An O atom (bonded to 3 In and 1 Zn; 3.21 Å from the defect) at an O vacancy holding one H (charge -1; as H on metal; the missing O was bonded to 3 In and 1 Ga; nearest metals Zn at 1.4 Å, In at 1.8 Å, In at 2.3 Å, Ga at 3.0 Å and Ga at 3.5 Å) in amorphous InGaZnO4 of low density (5.53 g/cm³) was studied in LAK on r2SCAN geometries (remark: such values missed their lab check; a learned potential made the glass; metals trap two of the electrons, and in HSE06 such forms are almost never as stable as charge +1; includes a lasting rearrangement of the glass), where its quadrupole coupling C_Q of ¹⁷O equals -1.64 MHz.
an O vacancy in an m-HfO₂(010) stack contacted on both sides by W(110) electrodes (6.3 Å from the electrode's outer plane at interface 1, in the monoclinic HfO2, at a site bonded to 3 Hf, 9.4×10¹³ per cm²) was studied in HSE06 (remark: one site in one model; not checked against measurements), where its formation energy at the electrode's Fermi level (against O2 molecules) equals 6.36 eV, its scavenging energy to move this site's O into the electrode (negative if favourable) (between the electrode's inner atoms) equals 7.02 eV and its energy to move this site's O to the nearer interface (negative if favourable) equals 1.57 eV.
Within DD-RSH-CAM, Zn incorporated on the Si sublattice in hafnon (HfSiO₄) is found to have a zero phonon line (electron capture at charge -1) of 5.99 eV, a relaxation energy (electron capture at charge -1) of 1.54 eV, a mean phonon energy (electron capture at charge -1) of 52 meV, a lower bound on the Huang Rhys factor (electron capture at charge -1) of 29.6, a classical barrier to nonradiative capture (electron capture at charge -1) of 3.22 eV and an emission peak if radiative (electron capture at charge -1) of 4.45 eV.
The reaction Si-O + H2O → Si-OH + H-O of one molecule with one Si-O bond in amorphous SiO2 (at one 1.62 Å bond picked as typical, with the attacked Si bonded to 4 O, and the leaving O to 2 Si at an angle of 128° to the bond) was studied in r2SCAN+rVV10 (remark: not checked against measurements; a learned potential made the glass), where its energy of the molecule beside the bond before it reacts (relative to the free gas and the empty glass) equals -0.40 eV.
Within LC-ωPBE-D3(BJ)/SMD//B3LYP-D4, the aqueous Si(CH₂SiH₃)₂(OH)-CH₂SiH₃ + HF reaction (Si-C cleavage, SiC or SiCO cluster model) (3 further explicit waters, etchant at 1 mol/L, dissociative path) (remark: this method missed its lab check; the change with temperature is unreliable) is found to have a log10 of the Eyring rate per bond in s⁻¹ (80 °C, 1 mol/L of etchant) of -11.0.
an isolated neutral Ar–Pt atom pair (lowest electronic state found, spin-unrestricted) was studied in scalar-relativistic Hartree-Fock (remark: unlike r2SCAN's), where its net number of unpaired spins (2.2 Å apart) equals 2.
Within PBEsol, polar orthorhombic (Pca2_1) ZrO₂, Gd on 6.25% of cation sites, Sc on 6.25% of cation sites, compensating O vacancies on 3.12% of O sites (stress-free, one quasi-random Zr28Gd2Sc2O62 cell, uniform polarization reversal with the polar and spacer layers swapping roles) (remark: not checked against measurements; a more distorted form of the stress-free polar phase is lower) is found to have a switching barrier of 19.8 meV per formula unit, an energy of the reversed state relative to the start, with the dopants left in place of 16.3 meV per formula unit and a spontaneous polarization (half the charge switched along c) of 41.8 μC/cm².
the gas-phase reaction RuCpCl(CO)2 → RuCpCl(CO) + CO was studied in a collision-limit estimate on PBE0-D3(BJ) (remark: not checked against measurements), where its log10 of an upper bound on the high-pressure rate constant in s⁻¹ (200 °C) equals -0.3, its log10 of an upper bound on the high-pressure rate constant in s⁻¹ (300 °C) equals 2.9 and its log10 of an upper bound on the high-pressure rate constant in s⁻¹ (400 °C) equals 5.1.
Within transition-state theory on ωB97M-V//r2SCAN+rVV10, the reaction O-H* + Hf(OtBu)4 → O-Hf(OtBu)3* + tBuOH (Hf(OtBu)4 = tetrakis(tert-butoxo)hafnium) at a full inhibitor layer of butanethiol (bound by BuSH + OH* → C4H9S* + H2O; 3.3 per nm²) on non-crystalline HfO₂ with 6.7 surface OH groups per square nanometer (1.19 nm² cell, gas at 10 Pa) (remark: not checked against measurements; a surface atom is drawn up, over an unknown barrier; an unconfirmed saddle; one patch of a glass that a learned potential made; with estimated vibrations) is found to have a log10 of the reverse rate constant in s⁻¹ (250 °C) of 9.0 and a log10 of the reaction probability per collision (250 °C) of -13.8.
Within HSE06, vacancy-compensated Bi-doped Pca2₁ ZrO₂, Bi on 12.5% of cation sites and vacancies on 3.12% of O sites (stress-free, one quasi-random Zr28Bi4O62 cell) (remark: not checked against measurements) is found to have a lattice constant a of 5.359 Å, a lattice constant b of 5.111 Å and a lattice constant c of 5.140 Å.
Within harmonic transition-state theory on RPBE//rev-vdW-DF2, the reaction W(CH3NCH2)* → W* + CH3NCH2* on Si-terminated tetragonal WSi2(112) (remark: an earlier saddle may be higher) is found to have a log10 of the forward rate constant in s⁻¹ (200 °C) of -4.4, a log10 of the forward rate constant in s⁻¹ (300 °C) of -1.3 and a log10 of the forward rate constant in s⁻¹ (400 °C) of 0.9.
An F atom (bonded to Ta; F-Ta 1.84 Å) of intact adsorbed TaF5 on bare Cu(111) surface (coverage 1.14 per nm²) was studied in PBEsol ΔSCF on r2SCAN+rVV10 geometries (remark: its lab check passed, but had no case like this; a charge-transfer final state, so the main line may lie higher), where its core-level F 1s binding energy (from the Fermi level, calibrated to one measured line) equals 685.60 eV.
rhombohedral ScCl [R3̄m, #166] was studied in optB88-vdW//rev-vdW-DF2 (remark: open d shells are described poorly without a U; only collinear orders in a small cell were searched), where its net magnetic moment per formula unit equals 0.74 μB and its largest atomic moment equals 0.68 μB.
V_O in a-In-Ga-Zn-O (In:Ga:Zn = 1:1:2) (162-atom sample no. 7, Fermi level at the conduction band minimum, against ½O2) was studied in HISS (remark: a learned potential made the glass; not checked against measurements), where its formation energy at the most stable site (charge +2) equals 3.41 eV and its formation energy at the most stable site (charge 0) equals 3.10 eV.
The reaction H2(g) + Br* → H* + HBr(g) (exchange with a surface group; the two bonds swap partners) at a surface Si atom on Si(111) surface covered with adsorbed bromine (1.15 nm² cell) was studied in HSE06-D3(BJ)//r2SCAN+rVV10 with a CCSD(T) cluster correction (remark: not checked against measurements; a higher saddle may lie on the way), where its activation barrier (from the adsorbed state) equals 1.70 eV, its transition-state energy (relative to the separated reactants) equals 2.51 eV, its reverse barrier (from the adsorbed products) equals 2.03 eV and its overall barrier (largest rise from any state to a later one, desorption included) equals 2.51 eV.
Ru(0001) with subsurface interstitial B (1.7 B atoms/nm², most stable site up to 2.15 Å deep) was studied in BEEF-vdW on rescaled rev-vdW-DF2 geometries (remark: the same calculation in rev-vdW-DF2 missed its lab check on pure metals), where its absorption energy (B taken from gaseous BH3 minus 3/2 H2, negative if exothermic) equals -0.31 eV and its energy relative to B on the surface equals 0.56 eV.